Calculated properties

Formula, Symmetry, Case, Theory, Remark, Polycrystalline P-wave velocity [km/s], Transverse wave speed cT in a polycrystalline solid [km/s], Debye temperature ΘD from the average sound velocity [K]
monoclinic Au₈Fe₃, #12, -, r2SCAN meta-GGA, -, 3.491, 1.409, 187.2
C15 Ir₂La, -, -, CHGNet 0.3.0 (machine-learned potential), -, 3.648, 1.278, 160.7
cubic PtCo₄Mo, #216, -, GGA-PBEsol, -, 5.854, 3.191, 468.4
cubic ZnCu₃Te₄, #215, -, SevenNet-l3i5 (machine-learned potential), -, 2.639, 0.861, 100.7
cubic Cu₅Ti, #216, -, PET-OMAD-S (machine-learned potential), -, 5.526, 3.013, 433.3
cubic Al₂Ir, #225, -, MACE-MPA-0 (machine-learned potential), -, 4.964, 2.348, 305.8
tetragonal AgMnSc₂C, #123, -, GGA-PBEsol, not the ground state, 5.752, 3.394, 451.2
orthorhombic GaCo₂Sc, #63, -, GGA-PBEsol, -, 5.532, 2.848, 398.9
cubic IrFe₄Ti, #216, -, GGA-PBEsol, -, 5.847, 3.224, 469.0
cubic PbNiMgLi, #216, -, MACE-MPA-0 (machine-learned potential), -, 3.801, 2.183, 282.7
cubic CdPd₇, #225, -, GGA-PBEsol, -, 4.647, 2.108, 287.1
cubic Ni₃ZnS₄, #215, -, MACE-MPA-0 (machine-learned potential), -, 3.606, 1.782, 229.2
cubic GaCoFeTi, #216, -, MACE-MPA-0 (machine-learned potential), -, 6.313, 3.514, 504.6
orthorhombic Ni₂PdPtFe₄, #65, under an applied pressure of 10 GPa, r2SCAN meta-GGA, -, 5.661, 2.818, 411.5
CrCo3, Pm-3m, -, MACE-MPA-0 (machine-learned potential), -, 6.457, 3.760, 559.2
Ti2MoCu, Fm-3m, -, PET-OMat-S (machine-learned potential), -, 5.563, 2.789, 376.9